Calculated properties

MgCu4Sn in F-43m by PBE → cell length a 7.095 Å; vs lab value: a = 7.044 Å (cubic, ordered Cu2Mg (C15) type, X-ray diffraction)
SnBiSbTe4 in R3m by rev-vdW-DF2 → cell length a 4.404 Å, cell parameter along the c axis 41.69 Å
LiNbO3-type TiFeO$_{3}$, Pb substitutional on Ti (PbTi), 1 in every 8 substituted by PBE → cell length a 5.160 Å, cell parameter along the c axis 14.22 Å, average distance from the impurity site to the 6 nearest atoms 2.418 Å, ΔV/V (per-atom volumes) 4.745 %
triclinic Hf$_{3}$ZrTi$_{2}$N$_{6}$ in P$\bar{1}$, #2 by r²SCAN → cell length a 3.156 Å, b-axis lattice constant 5.444 Å, cell parameter along the c axis 8.323 Å